a-SiO2 (4.1 OH/nm²), reaction O-H* + Hf(NMe2)4 → O-Hf(NMe2)3* + HNMe2 (Hf(NMe2)4 = tetrakis(dimethylamido)hafnium) at a full inhibitor layer of 2,2,6,6-tetramethyl-3,5-heptanedione (enol) (bound by Hthd + OH* → C11H19O2* + H2O; 1.4 per nm²), less one molecule per cell,, supercell area 1.45 nm², p_gas = 10 Pa by transition-state theory on ωB97M-V//r2SCAN+rVV10 (remark: not checked against measurements; one patch of a glass that a learned potential made; other bonds change too; the slab has a lower form; with estimated vibrations) → Arrhenius desorption energy E_des of the gaseous product, T = 250 °C 1.99 eV, decadic logarithm of the rate constant for release of the gaseous product from the surface in s⁻¹ at 250 °C -2.4